Ta<sub>2</sub>MoN<sub>3</sub> [R32], uniaxial strain ε = -1% along [0001] | PBEsol | density of states within about 0.2 eV of the Fermi level 0.378 states/eV per atom | energy relative to the unstrained cell 2.309 meV/atom | uniaxial stress, positive in tension -6.989 GPa
L21 TaCo<sub>2</sub>Ga, (001) in-plane biaxial strain of -3.6%, no out-of-plane cell relaxation | HSE06 | density of states within about 0.2 eV of the Fermi level 0.127 states/eV per atom | spin polarisation near the Fermi level 98.63 % | largest spin moment on one atom 1.278 μB | energy relative to the unstrained cell 52.29 meV/atom | mean in-plane stress, positive in tension -19.54 GPa
NiWP<sub>2</sub> [P6<sub>3</sub>/mmc] | LDA | density of states within about 0.2 eV of the Fermi level 0.249 states/eV per atom
VCo [Pm-3m] | PBEsol+SOC | density of states within about 0.2 eV of the Fermi level 1.096 states/eV per atom | largest spin moment on one atom 1.178 μB | largest orbital moment on one atom, in size 0.037 μB
gamma′-TiNi<sub>3</sub> | WC | density of states within about 0.2 eV of the Fermi level 0.428 states/eV per atom | mean Fermi velocity 2.086 10⁵ m/s
Nb2C [P-3m1], -2.4% uniaxial strain along [0001] | MS1 | density of states within about 0.2 eV of the Fermi level 0.425 states/eV per atom | mean Fermi velocity 3.297 10⁵ m/s | energy relative to the unstrained cell 10.42 meV/atom | uniaxial stress, positive in tension -9.623 GPa
LaPd<sub>2</sub>Si [R-3m], in the unit cell of LaPd<sub>2</sub>Ga | MS2 | density of states within about 0.2 eV of the Fermi level 0.579 states/eV per atom | mean Fermi velocity 5.229 10⁵ m/s
V<sub>3</sub>Ni<sub>2</sub> [I4/mmm] | r²SCAN+rVV10 | density of states within about 0.2 eV of the Fermi level 0.861 states/eV per atom
NbMoCN [R3m], external pressure of 2.5 GPa | HSE06 | density of states within about 0.2 eV of the Fermi level 0.279 states/eV per atom | mean Fermi velocity 6.797 10⁵ m/s
ZrAu [Pmma] | vdW-DF3-opt1 | density of states within about 0.2 eV of the Fermi level 1.010 states/eV per atom | mean Fermi velocity 3.539 10⁵ m/s
A15 Zr3Sn [Pm-3n] | HSE12 | density of states within about 0.2 eV of the Fermi level 1.044 states/eV per atom
Hf<sub>4</sub>CN<sub>3</sub> [P-3m1], in the unit cell of Nb<sub>4</sub>CN<sub>3</sub> | r²SCAN+SOC | density of states within about 0.2 eV of the Fermi level 0.254 states/eV per atom